First-principles data

Task: estimate the DFT-r2SCAN result for FeCo6Al3 (P21/m).
Answer: density 7.11 g/cm³, energy above competing phases 34 meV/atom, cohesive energy 4.72 eV/atom and states at Fermi level 0.19 per eV per atom

Q: What does DFT-r2SCAN give for rhombohedral DyAgO₂ (R-3m, rhombohedral)?
A: The density is 7.62 g/cm³ and the energy above competing phases is 1 meV/atom.

Task: estimate the r2SCAN+rVV10 result for tetragonal Ca₅Ge₂Bi (I4/mcm, tetragonal).
Answer: density 4.07 g/cm³, energy above competing phases -17 meV/atom, cohesive energy 3.59 eV/atom and states at Fermi level 0.06 per eV per atom

Task: estimate the DFT-r2SCAN result for monoclinic SnTe₃ (P2₁/m, monoclinic).
Answer: density 5.90 g/cm³, energy above competing phases 62 meV/atom, cohesive energy 2.58 eV/atom and states at Fermi level 0.04 per eV per atom

Experimentally, Zn3N2 (Ia-3) has a density of 6.22 g/cm³ (cubic, 298 K).
Q: What does r2SCAN+rVV10 give for anti-bixbyite Zn₃N₂?
A: The density is 6.55 g/cm³ and the cohesive energy is 3.00 eV/atom.

Q: What does r2SCAN+rVV10 give for orthorhombic CuAu₆Al₂ (Fmmm, orthorhombic)?
A: The density is 15.07 g/cm³, the energy above competing phases is -3 meV/atom, the cohesive energy is 4.06 eV/atom and the states at Fermi level is 0.27 per eV per atom.

Task: estimate the DFT-r2SCAN result for YCu (Pm-3m).
Answer: density 6.10 g/cm³, energy above competing phases 21 meV/atom, cohesive energy 4.23 eV/atom and states at Fermi level 0.53 per eV per atom

Q: What does DFT-PBEsol give for orthorhombic Y₅Al₂O₂ (Imma, orthorhombic)?
A: The density is 4.42 g/cm³, the energy above competing phases is 122 meV/atom and the states at Fermi level is 0.50 per eV per atom.

Q: What does r2SCAN+rVV10 give for rhombohedral La₂PdI₂ (R-3m, rhombohedral)?
A: The density is 5.98 g/cm³, the energy above competing phases is 44 meV/atom, the cohesive energy is 4.44 eV/atom and the states at Fermi level is 0.19 per eV per atom.

Experimentally, Nd3B2N4 (Immm) has a density of 7.15 g/cm³ (orthorhombic, single crystal, calculated from X-ray cell).
Task: estimate the DFT-r2SCAN result for orthorhombic Nd₃B₂N₄ (Immm, orthorhombic).
Answer: density 7.01 g/cm³, energy above competing phases -9 meV/atom and states at Fermi level 0.11 per eV per atom

Task: estimate the r2SCAN+rVV10 result for hexagonal DyRhBi (P-62m, hexagonal).
Answer: density 12.08 g/cm³, energy above competing phases -43 meV/atom and states at Fermi level 0.49 per eV per atom

Task: estimate the DFT-r2SCAN result for monoclinic BaPd₂Bi₂ (P2₁/m, monoclinic).
Answer: density 9.62 g/cm³, energy above competing phases -53 meV/atom, cohesive energy 3.66 eV/atom and states at Fermi level 0.50 per eV per atom

Q: What does DFT-r2SCAN give for orthorhombic La₄RhAu₃ (Pmm2, orthorhombic)?
A: The density is 9.68 g/cm³, the energy above competing phases is 4 meV/atom, the cohesive energy is 4.80 eV/atom and the states at Fermi level is 0.70 per eV per atom.

Task: estimate the r2SCAN+rVV10 result for orthorhombic CaB₂C₆ (Fmm2, orthorhombic).
Answer: density 2.19 g/cm³, energy above competing phases 47 meV/atom and cohesive energy 6.98 eV/atom

Task: estimate the DFT-r2SCAN result for trigonal ordered Mg₀.₂Cd₀.₈O (P3m1, trigonal).
Answer: density 5.96 g/cm³, energy above competing phases 118 meV/atom and cohesive energy 3.50 eV/atom

Task: estimate the DFT-r2SCAN result for hexagonal Fe₆Ga₂B (P-62m, hexagonal).
Answer: density 7.74 g/cm³, energy above competing phases 20 meV/atom, cohesive energy 4.57 eV/atom and states at Fermi level 0.63 per eV per atom